compound; symmetry; method; result
ScNbRh2Bi2; Pmn21; r2SCAN; "elastic constant (C11) 200 GPa; elastic constant (C12) 93.1 GPa; elastic constant (C13) 93.5 GPa; elastic constant (C22) 197 GPa; elastic constant (C23) 93.6 GPa; elastic constant (C33) 201 GPa"
Cu2Ag2AuZn2; C2/m; r2SCAN; elastic constant (C46) -0.2 GPa
Pt6GaAl; P4/mmm; r2SCAN; "elastic constant (C11) 338 GPa; elastic constant (C12) 197 GPa; elastic constant (C13) 196 GPa; elastic constant (C33) 338 GPa; elastic constant (C44) 107 GPa; elastic constant (C66) 111 GPa"
Hf2TaRh; P4/mmm; r2SCAN; "elastic constant (C11) 245 GPa; elastic constant (C12) 147 GPa; elastic constant (C13) 130 GPa; elastic constant (C33) 223 GPa; elastic constant (C44) 88.9 GPa; elastic constant (C66) 78.1 GPa"
NiRuP; F-43m; r2SCAN; "elastic constant (C11) 444 GPa; elastic constant (C12) 138 GPa; elastic constant (C44) 76.0 GPa"
Mg2CoRhAs2; Ibam; r2SCAN; "elastic constant (C11) 151 GPa; elastic constant (C12) 74.3 GPa; elastic constant (C13) 55.9 GPa; elastic constant (C22) 184 GPa; elastic constant (C23) 62.7 GPa; elastic constant (C33) 192 GPa"
DyPt2Ge2; P4/nmm; r2SCAN; "elastic constant (C11) 178 GPa; elastic constant (C12) 107 GPa; elastic constant (C13) 143 GPa; elastic constant (C33) 181 GPa; elastic constant (C44) 36.4 GPa; elastic constant (C66) 4.0 GPa"
Mn2CuAl3; Cmmm; r2SCAN; "elastic constant (C11) 203 GPa; elastic constant (C12) 49.3 GPa; elastic constant (C13) 83.3 GPa; elastic constant (C22) 206 GPa; elastic constant (C23) 83.9 GPa; elastic constant (C33) 146 GPa"
La3Ni3Al; Cmcm; r2SCAN; "elastic constant (C44) 25.7 GPa; elastic constant (C55) 4.0 GPa; elastic constant (C66) 4.1 GPa"
Sc2Mg2CuAu2Zn; P-4m2; r2SCAN; "elastic constant (C11) 160 GPa; elastic constant (C12) 40.7 GPa; elastic constant (C13) 80.3 GPa; elastic constant (C33) 119 GPa; elastic constant (C44) 61.0 GPa; elastic constant (C66) 21.3 GPa"
Cu3ScTe3; R-3; r2SCAN; "elastic constant (C11) 92.8 GPa; elastic constant (C12) 33.6 GPa; elastic constant (C13) 28.2 GPa; elastic constant (C33) 97.3 GPa; elastic constant (C44) 15.8 GPa; elastic constant (C14) 2.9 GPa"
TaPt3; P21/m; r2SCAN; "elastic constant (C44) 79.0 GPa; elastic constant (C55) 103 GPa; elastic constant (C66) 115 GPa; elastic constant (C15) 13.8 GPa; elastic constant (C25) -13.4 GPa; elastic constant (C35) -4.0 GPa"
Ba2MnSi2O7; C2/c; r2SCAN+U; "elastic constant (C11) 140 GPa; elastic constant (C12) 49.7 GPa; elastic constant (C13) 66.1 GPa; elastic constant (C22) 120 GPa; elastic constant (C23) 50.4 GPa; elastic constant (C33) 129 GPa"
NaFe2(SO3)2(OH)·H2O; P-1; r2SCAN+U+rVV10; "elastic constant (C24) -8.5 GPa; elastic constant (C25) -0.1 GPa; elastic constant (C26) 1.8 GPa; elastic constant (C34) -15.3 GPa; elastic constant (C35) 0.5 GPa; elastic constant (C36) 4.5 GPa"
V3Te4; P63/m; r2SCAN+rVV10; "elastic constant (C11) 64.7 GPa; elastic constant (C12) 21.5 GPa; elastic constant (C13) 25.2 GPa; elastic constant (C33) 73.1 GPa; elastic constant (C44) 39.7 GPa"
TiV3O8; Cc; r2SCAN+U; "elastic constant (C44) 59.3 GPa; elastic constant (C55) 50.2 GPa; elastic constant (C66) 54.0 GPa; elastic constant (C15) -3.7 GPa; elastic constant (C25) -8.1 GPa; elastic constant (C35) -8.9 GPa"
CaRh6Ge3Sb; P-6m2; r2SCAN; "elastic constant (C11) 268 GPa; elastic constant (C12) 129 GPa; elastic constant (C13) 138 GPa; elastic constant (C33) 234 GPa; elastic constant (C44) 81.6 GPa"
Ta3S2; Aem2; r2SCAN; "elastic constant (C44) 67.4 GPa; elastic constant (C55) 68.8 GPa; elastic constant (C66) 68.7 GPa"
TiFe4Ga3; Pmmm; r2SCAN; "elastic constant (C44) 123 GPa; elastic constant (C55) 73.5 GPa; elastic constant (C66) 80.0 GPa"
C8H24MnN2Se10Sn4; I-4; r2SCAN+rVV10; "elastic constant (C11) 24.2 GPa; elastic constant (C12) 7.1 GPa; elastic constant (C13) 12.3 GPa; elastic constant (C33) 18.7 GPa; elastic constant (C44) 10.7 GPa; elastic constant (C66) 7.4 GPa"
Mg7Al3; C2/m; r2SCAN; "elastic constant (C44) 33.9 GPa; elastic constant (C55) 29.0 GPa; elastic constant (C66) 32.3 GPa; elastic constant (C15) -0.7 GPa; elastic constant (C25) 1.7 GPa; elastic constant (C35) 0.6 GPa"
ScCuZn2; Cmcm; r2SCAN; "elastic constant (C11) 147 GPa; elastic constant (C12) 77.5 GPa; elastic constant (C13) 90.5 GPa; elastic constant (C22) 143 GPa; elastic constant (C23) 76.2 GPa; elastic constant (C33) 133 GPa"
La5Ge2Bi2; Cmce; r2SCAN+rVV10; "elastic constant (C11) 112 GPa; elastic constant (C12) 23.8 GPa; elastic constant (C13) 25.5 GPa; elastic constant (C22) 87.1 GPa; elastic constant (C23) 26.7 GPa; elastic constant (C33) 89.1 GPa"
C10H10O5Pb; P-1; r2SCAN+rVV10; "elastic constant (C45) -0.1 GPa; elastic constant (C46) -1.3 GPa; elastic constant (C56) -3.9 GPa"